DFT results

crystal  case  functional  remark  energy of segregation from the same kind of site in bulk CuAl₂ to the most stable site (negative if bound) [eV]
Ag substituting for Cu at the Σ5 (310)[001] symmetric tilt grain boundary in θ-CuAl2  1.1 solute atoms per nm²  RPBE  not checked against measurements; may include another fault beside the boundary  -0.07